According to SevenNet-l3i5 (machine-learned potential), Ta3NbO10 (Cm) has an E_mix (ref. Ta2O5 and Nb2O5, both Cmmm) of -0.619 meV atom⁻¹.

According to PBE+D3(BJ), a two-dimensional structure of BiSbSeTe2 (R3m) (2 layers thick) has a mean nearest-neighbour (NN) spacing of 3.012 angstrom, a z_max − z_min of the atomic positions of 17.06 angstrom and an average spacing between adjacent layers of 9.908 angstrom.

According to GGA-PBEsol, alpha-cristobalite SiO2(0 0 1) (d_slab = 5.3 Å) has an EA of 4.26 eV. As measured, SiO2 (amorphous) has an electron affinity of 0.9 eV (300 K, approximate).

At the r²SCAN level, the (001) surface of IrGe (Pnma) (12.5 Å film) shows a mean nearest-neighbour (NN) spacing of 2.463 angstrom, a geometric slab thickness excluding atomic radii of 11.15 angstrom and a shortest interatomic contact of 2.434 angstrom.

At the GGA-PBE level, a neutral Nb vacancy (site 2 of 2) in ZrNb3C4 (R-3m) (32-atom cell, from the pure elements) (remark: doubtful: it includes the strain energy of another functional's geometry) shows a defect formation energy of 4.84 eV.

At the GGA-PBE level, MgCdZn4O6 (Cm) shows a lattice parameter a of 5.791 angstrom, a b of 10.03 angstrom, a length of lattice vector c of 5.364 angstrom, a mass per unit volume of 5.268 g/cm³, a mean nearest-neighbour (NN) spacing of 2.012 angstrom and a lattice angle β of the conventional cell of 90.09 deg.

According to r2SCAN+rVV10, a sheet of AgP2SbSe6 (C2) (2 layers) has an electron band mass of 0.51 m0.

At the GGA-PBE level, CrSi(0 0 1) (P213) (d_slab = 11.4 Å) (remark: doubtful) shows a vacuum work function of 4.26 eV. When CrSi (P213) is measured, the work function is 3.47 eV (298 K).